PtAl2 (Fm-3m), fluorite-type structure, in uniaxial strain normal to (111), lateral lattice held; r2SCAN; strain energy (at 1.2% tensile strain) 1.6 meV/atom; strain energy (at 3% tensile strain) 9.7 meV/atom; strain energy (at 6% tensile strain) 36.5 meV/atom; strain energy (at 9% tensile strain) 78.2 meV/atom; strain energy (at 12% tensile strain) 131.9 meV/atom; strain energy (at 15% tensile strain) 194.7 meV/atom
reaction MoO2(acac)2* → MoO2(acac)* + acac* on Mo(321) precovered with 1.2 acac per nm², 1.67 nm² cell, acac: acetylacetonate; optB88-vdW//rev-vdW-DF2 (remark: the same calculation in rev-vdW-DF2 missed its lab check on clean surfaces' barriers; the barrier may be far too high, as the path may not begin at the reactant's lowest pose; DFT didn't follow the whole path); activation barrier from the adsorbed reactant 0.36 eV; energy of the transition state relative to the gas-phase reactant -5.75 eV
amorphous Ga-Zn oxide (Ga:Zn = 5:1), O atom (neighbours Ga at 1.81 Å (which has 4 O), Ga at 1.83 Å (4 O), Zn at 2.08 Å (5 O); 2.68 Å from the defect) at an O vacancy (charge 0; the missing O was bonded to 3 Ga; nearest metals Ga at 1.6 Å, Ga at 1.7 Å, Ga at 2.3 Å, Ga at 3.2 Å and Ga at 3.3 Å); r2SCAN (remark: such values missed their lab check; a learned potential made the glass; includes a lasting rearrangement of the glass; the sign means little, as η is near 1); quadrupole coupling C_Q of ¹⁷O 4.36 MHz; field-gradient asymmetry η 0.93
MgAl2O4 spinel (Fd-3m), Si replacing O; r²SCAN with HSE06 band edges (remark: the host's gap may be too narrow); transition level above valence band (+1/0) 4.58 eV; transition level below conduction band (+1/0) 2.60 eV; transition level above valence band (0/-1) 5.50 eV; transition level below conduction band (0/-1) 1.68 eV; transition level above valence band (-1/-2) 6.03 eV; transition level below conduction band (-1/-2) 1.15 eV
SiH3 on Ni/Si-terminated NiSi(111) with 6.9 preadsorbed Cl atoms/nm², periodic surface cell of 1.16 square nanometres; rev-vdW-DF2; shortest bond from adsorbate Si to surface Si 2.33 Å; shortest bond from adsorbate Si to surface Ni 2.41 Å; shortest bond from adsorbate H to surface Ni 1.63 Å; longest Si-H bond length within the adsorbate 1.60 Å
NiCp(NO) adsorbed on Si-terminated NiSi2(111) precovered with 2.6 N(CH3)2 per nm², periodic surface cell of 1.15 square nanometres; rev-vdW-DF2; Ni-N bond length within the adsorbate 1.86 Å; N-O bond length within the adsorbate 1.51 Å
a-InGaZnO (In:Ga:Zn = 1:1:2), O atom (bonded to 2 In, 1 Ga and 1 Zn; 2.93 Å from the defect) at an O vacancy (charge +2; the missing O was bonded to 2 In and 2 Zn; nearest metals Zn at 2.3 Å, In at 2.3 Å, In at 2.3 Å, Zn at 2.8 Å and Zn at 3.2 Å); r2SCAN (remark: such values missed their lab check; a learned potential made the glass); quadrupole coupling C_Q of ¹⁷O -2.04 MHz; field-gradient asymmetry η 0.78
HF-induced splitting of Ge(SiH3)3-SiH3 (SiGe model cluster) at its Ge–Si bond with H3O⁺ as co-reactant under aqueous conditions, 3 additional explicit water molecules, 1 M preassociated etchant, direct pathway without adduct formation; ωB97M-V/SMD//B3LYP-D4 (remark: this method missed its lab check; the change with temperature is unreliable; a lower path may exist; ωB97M-V's barriers for Ge and SiGe are far above those from measured etch rates); Gibbs energy barrier at 80 °C (largest rise from the reactants or any minimum reached first) 207.7 kJ/mol; log10 of the Eyring rate per bond in s⁻¹ (80 °C, 1 mol/L of preassociated etchant) -17.9
clean Si(001)-(2×1) surface, band of the wag of SiH2 bonded to C and Ge (mixed with the rock of CH3 bonded to Si; Si-C stretch of CH3 bonded to Si; one mode per cell) at the reacting site after the step SiH3CH3(g) → SiH2CH3* + H* (at the two atoms of one dimer (bare Si and bare Ge)), slab model with a cell area of 2.4 nm²; r²SCAN+rVV10 (remark: the product may have lower forms); harmonic wavenumber 669 cm-1; harmonic wavenumber with D in place of H 492 cm-1
a-InGaZnO (In:Ga:Zn = 1:4:1), O atom (bonded to 2 Ga and 1 Zn; 2.98 Å from the defect) (the higher in coupling of 2 such) at an O vacancy holding one H (charge +1; as H on metal; the missing O was bonded to 2 Ga and 1 Zn; nearest metals Ga at 1.9 Å, Ga at 1.9 Å, Zn at 2.3 Å, Zn at 3.6 Å and Zn at 3.7 Å); HSE06 on r²SCAN geometries (remark: such values missed their lab check; a learned potential made the glass); quadrupole coupling C_Q of ¹⁷O 6.39 MHz
TiSi2 (Cmcm), Al replacing Ti; RPBE on r²SCAN geometries (remark: not checked against measurements); solution energy (against bulk Al and bulk Ti) 3.46 eV
zinc blende GaN co-doped with 4.17% Zn and 4.17% Sn on the cation sites, fully relaxed, single Ga44Zn2Sn2N48 SQS; r2SCAN (remark: not checked against measurements); energy relative to the wurtzite phase 20.9 meV per formula unit
gaseous InMe2(CH2tBu), name: dimethyl(neopentyl)indium; G0W0@ωB97X-D3(BJ)//ωB97X-D3(BJ) (remark: not checked against measurements); binding energy of occupied level 8 (counted from the highest, with levels of like energy grouped) 13.7 eV; binding energy of occupied level 9 (counted from the highest, with levels of like energy grouped) 14.0 eV; binding energy of occupied level 10 (counted from the highest, with levels of like energy grouped) 15.2 eV; binding energy of occupied level 11 (counted from the highest, with levels of like energy grouped) 17.6 eV; binding energy of occupied level 12 (counted from the highest, with levels of like energy grouped) 21.1 eV; binding energy of occupied level 13 (counted from the highest, with levels of like energy grouped) 21.5 eV
TiC (Fm-3m), Sb diffusion via vacancies, on the Ti sublattice, in a pair with one Ti vacancy; RPBE on r²SCAN geometries (remark: the same calculation in r2SCAN missed its lab check; a lower path may be missing); activation energy of diffusion at a fixed vacancy concentration 3.31 eV
Ge dangling bond with mixed back-bonding (two Si, one Ge) near SiO2-covered relaxed Si0.5Ge0.5(001), 0.9 Å into the Si0.5Ge0.5 from interface 1, total charge 0, reaction: Ge-H + H2O → Ge-OH + H2; HSE06 + transition-state theory with a kT/h prefactor (remark: one path at one site in one model; not checked against measurements); log10 of the zero-point-corrected forward rate per second (at 125 °C) -12.5; log10 of the zero-point-corrected forward rate per second (at 400 °C) -1.9; log10 of the zero-point-corrected reverse rate per second (at 125 °C) 3.0; log10 of the zero-point-corrected reverse rate per second (at 400 °C) 7.3
TiSi (Pnma), La on Si's site, rich limits set by the pure elements or spontaneous vacancies, ignoring other compounds; PBEsol on r²SCAN geometries (remark: not checked against measurements); solution energy (Ti-rich, La from bulk La) 3.23 eV; solution energy (Si-rich, La from bulk La) 4.94 eV
one Zr atom on free-standing monolayer 1H-MoTe2 with one Mo vacancy, where it lands; r²SCAN+rVV10; Bader charge of Zr 1.32 e; Hirshfeld moment of Zr 0.67 μB; net spin moment 2 μB; shortest Zr-Te distance 2.66 Å
a-InGaZnO (In:Ga:Zn = 2:3:1), O atom (neighbours Ga at 1.82 Å (which has 3 O), Zn at 2.00 Å (4 O), In at 2.11 Å (5 O); 2.86 Å from the defect) at an O vacancy holding one H (charge 0; as H on metal; the missing O was bonded to 1 In, 2 Ga and 1 Zn; nearest metals Ga at 1.9 Å, Zn at 2.1 Å, Ga at 2.5 Å, In at 2.7 Å and Ga at 3.3 Å); LAK on r²SCAN geometries (remark: not checked against measurements; a learned potential made the glass; it may ionize in a larger cell; this form is never the stable one in HSE06); isotropic ¹⁷O hyperfine coupling -56.1 MHz; principal ¹⁷O hyperfine value (smallest in size) -48.8 MHz; principal ¹⁷O hyperfine value (middle in size) -49.0 MHz; principal ¹⁷O hyperfine value (largest in size) -70.5 MHz
N diffusion along the coincidence interface of Mo(110) with TiN(001), surface cell ratio 12:10, misorientation 26.2°, ε1 = -1.9% and ε2 = -4.1% in TiN; PBEsol (remark: the same calculation in r2SCAN missed its lab check; an idealized interface); activation energy including any defect formation (along [-111]) 1.67 eV; activation energy including any defect formation (along [1-12]) 1.68 eV; activation energy in the easiest direction minus the bulk's 0.88 eV; activation energy in the easiest direction minus the bulk's, plus the segregation energy -1.40 eV
amorphous In-Ga oxide (In:Ga = 1:1), O atom (bonded to 3 In; 2.38 Å from the defect) at interstitial H (charge +1; as a hydroxyl; nearest metals In at 2.5 Å, Ga at 2.7 Å, In at 2.7 Å, In at 2.8 Å and Ga at 2.9 Å); HSE06 on r²SCAN geometries (remark: such values missed their lab check; a learned potential made the glass); quadrupole coupling C_Q of ¹⁷O 4.49 MHz
the second transition state in the aqueous cleavage of the Si-C bond of Si(OH)2F-CH2SiH3 (a cluster model of SiC or SiCO) by F⁻ with NH4⁺, 3 further explicit waters, etchant at 1 mol/L, its parts already together, associative path; at this point: Si-C breaks and H transfer; ωB97M-V/SMD//B3LYP-D4; Si-C Wiberg bond order (bond to the leaving group) 0.15; intrinsic atomic orbital charge on the central Si 2.01 e; intrinsic atomic orbital charge on the leaving C -1.21 e
low quartz (SiO2), Sn-Sn pair (Sn_Si–Sn_Si), charge -1, spin 1/2, about C1 symmetry, nucleus: Sn with 4 O at 1.93 to 1.97 Å, part of the defect, 1.97 Å from the atom with the most spin; HSE06 (remark: a lower, rearranged state exists; the isotropic part lacks core polarization); isotropic ¹¹⁹Sn hyperfine coupling a -2219 MHz; axial ¹¹⁹Sn hyperfine coupling b (A∥ = a + 2b) -64.1 MHz
Si0.5Ge0.5(100) decorated with OH on each dimer's Si atom and H on its Ge atom, zigzag along the row, band of the O-H stretch of OH bonded to Si (2 modes per cell) at the reacting site before the step O-H* + Hf(NMe2)4 → O-Hf(NMe2)3* + HNMe2, slab model with a cell area of 1.2 nm²; rev-vdW-DF2 (remark: not checked against measurements; one random arrangement of the alloy); infrared intensity (per cell, field normal to the surface) 28 km/mol
oxidation of the Ge–Ge bond in the Ge model cluster Ge(OH)2F-GeH3 by aqueous H2O2, 3 additional explicit water molecules, 1 M etchant, stepwise oxidation; ωB97M-V/C-PCM//B3LYP-D4 (remark: this method missed its lab check; the change with temperature is unreliable; ωB97M-V's barriers for Ge and SiGe are far above those from measured etch rates); log10 of the Eyring rate per bond in s⁻¹ (80 °C, 1 mol/L of etchant) -4.4